DFT results

At the r²SCAN+rVV10 level, Na2SrTeI2 (Pmmn) shows a density of 4.11 g/cm³, an energy above competing phases of 35 meV/atom and a cohesive energy of 3.22 eV/atom.
According to r²SCAN+rVV10, InGaSe3 (R3m) has a density of 5.55 g/cm³, an energy above competing phases of 20 meV/atom and a cohesive energy of 3.43 eV/atom.